DFT results

| Crystal | Space group | System | Method | Remark | Result | experiment |
|---|---|---|---|---|---|---|
| LaY3Pd4O10 | Pm | -2.4% biaxial strain parallel to (001) | TASK | - | calculated band gap 1.83 eV | - |
| Al5P4Sb | I-4 | -3% biaxial strain in the (001) plane | B1WC | - | calculated band gap 1.87 eV | - |
| lanthanum scandium oxide | R-3 | in the unit cell of LaLuO3 | GGA-PBEsol | without LO-TO splitting | highest phonon wavenumber at q = 0 (without LO–TO splitting) 531 cm⁻¹ | - |
| CdAs2 | I4122 | +0.8% uniaxial strain along [001] | r²SCAN50 | - | calculated band gap 3.08 eV | unstrained CdAs2 (tetragonal, I4122): band gap 1.0 eV |
| Sn3Se2Te | P21/m | - | TPSS | doubtful: it includes the strain energy of another functional's geometry | formation enthalpy -0.43 eV per atom | - |
| YScCu2Ge2 | P3m1 | in the unit cell of YScAu2Ge2 | r²SCAN | - | electronic DOS in a window of about ±0.2 eV centered on the Fermi energy 0.163 states/eV per atom | - |
| InSc2Zr | P4/mmm | - | r²SCAN+SOC | - | electronic DOS in a window of about ±0.2 eV centered on the Fermi energy 0.864 states/eV per atom; mean magnitude of the group velocity on the Fermi surface 3.205 10⁵ m/s | - |
| NiBi2 | C2/m | +0.8% [001] uniaxial strain | r²SCAN | - | a 13.00 angstrom; cell parameter along the b axis 4.050 angstrom; c-axis length 5.606 angstrom; crystallographic density D_x 10.90 g/cm^3; ⟨d_NN⟩ 2.680 angstrom; smallest first-neighbour distance of bismuth 2.712 angstrom | - |